{"compound": "orthorhombic LaRh", "space_group": "Cmcm", "method": "BLYP", "atomic volume [Å^3/atom]": 25.5}
{"compound": "orthorhombic EuGeS₄Zn", "space_group": "Fddd", "method": "r2SCAN+D4", "spin magnetic moment μS on the europium atom [μ_B]": 6.82}
{"compound": "tetragonal AlInP₂", "space_group": "I4̄2d", "system": "on the r2SCAN structure", "lab value": "Al0.5In0.5P (alloy, F-43m): smallest direct gap 2.61 eV (film, 6e+17 carriers per cm³, p-type cladding layer in laser structure, photoreflectance)", "method": "PBE0", "theoretical band gap [eV]": 3.01}
{"compound": "monoclinic SbTeI (antimony telluroiodide)", "space_group": "C2/m", "system": "on the r2SCAN+rVV10 structure", "method": "CAM-B3LYP", "theoretical direct band gap [eV]": 3.95}